* clean TiN(100), MoCl5 adsorbed on a full inhibitor layer of benzaldehyde (bound by benzaldehyde → benzaldehyde*; 2.2 per nm²), in-plane cell area 1.78 nm²: r2SCAN+rVV10 (remark: not checked against measurements) E_ads of the molecule (negative = bound) -4.51 eV
* amorphous SiO2 surface bearing 4.1 OH groups per nm², TiBr4 adsorbed on a full inhibitor layer of (dimethylamino)trimethylsilane (bound by SiMe3(NMe2) + H* → SiC3H9* + C2H7N; 2.8 per nm²), less one molecule per cell,, in-plane cell area 1.45 nm²: HSE06-D3(BJ)//r2SCAN+rVV10 (remark: not checked against measurements; one patch of a glass that a learned potential made; the slab has a lower form) E_ads of the molecule (negative = bound) -0.73 eV
* amorphous HfO2 surface bearing 6.7 OH groups per nm², HfCl4 adsorbed on a full inhibitor layer of methanethiol (bound by MeSH + OH* → CH3S* + H2O; 3.3 per nm²), in-plane cell area 1.19 nm²: r2SCAN+rVV10 (remark: not checked against measurements; includes a rearrangement of the surface; one patch of a glass that a learned potential made) E_ads of the molecule (negative = bound) -1.56 eV
* bare Cu(110), tricarbonyl(trimethylenemethane)ruthenium adsorbed, 1.08 nm² cell: r2SCAN+rVV10 (remark: the adsorbed molecule has a nearly broken bond) E_ads of the molecule (negative = bound) -2.90 eV
* bare molybdenum(110), MoO2Cl2 adsorbed on a full inhibitor layer of CF3C2H4SH (bound by CF3C2H4SH → C3H4SF3* + ½ H2; 5.9 per nm²), in-plane cell area 1.54 nm²: r2SCAN+rVV10 (remark: not checked against measurements; it binds more strongly between the inhibitors) E_ads of the molecule (negative = bound) -0.33 eV
* bare W(110), tetrakis(dimethylamido)hafnium adsorbed on a full inhibitor layer of benzenethiol (bound by PhSH → C6H5S* + ½ H2; 2.0 per nm²), less one molecule per cell,, 1.48 nm² cell: optB88-vdW//r2SCAN+rVV10 (remark: not checked against measurements) E_ads of the molecule (negative = bound) -1.95 eV
* amorphous Al2O3 surface bearing 7.2 OH groups per nm², MoCl5 adsorbed on a full inhibitor layer of trimethoxy(phenyl)silane (bound by SiPh(OMe)3 + H* → SiC8H11O2* + CH4O; 1.8 per nm²), less one molecule per cell,, in-plane cell area 1.11 nm²: rev-vdW-DF2//r2SCAN+rVV10 (remark: not checked against measurements; one patch of a glass that a learned potential made; the slab has a lower form) E_ads of the molecule (negative = bound) -1.45 eV
* Cu2O(100) with a bridging OH density of 5.6 nm⁻², as a model of the native oxide on Cu, HfCl4 adsorbed on a full inhibitor layer of 3-hexyne (bound by hexyne + H* → C6H11*; 2.8 per nm²), in-plane cell area 1.43 nm²: r2SCAN+rVV10 (remark: not checked against measurements; includes a rearrangement of the surface; it binds more strongly between the inhibitors) E_ads of the molecule (negative = bound) -1.50 eV